Simulation summary

bare W(110) versus amorphous Si₃N₄ with 4.3 NH₂ and 4.3 NH per nm², initial uptake of trichloro(cyclopentadienyl)hafnium after the inhibitor aniline (100 Pa; a layer with a one-molecule gap in each cell wherever it stays), precursor pressure at the surface 10 Pa; transition-state theory on rev-vdW-DF2//r2SCAN+rVV10 (no better than guessing on published processes) (remark: this method missed its lab check on sticking probabilities; first steps on ideal surfaces, not a film's selectivity; one patch of a glass that a learned potential made; the slab has a lower form; this approach missed its lab check on selectivity; uptake on W(110) may be too high); log10 of the uptake rate on W(110) over that on Si3N4 (150 °C): 2.1; log10 of the uptake rate on W(110) over that on Si3N4 (250 °C): 3.0; log10 of the uptake rate on W(110) over that on Si3N4 (350 °C): 3.7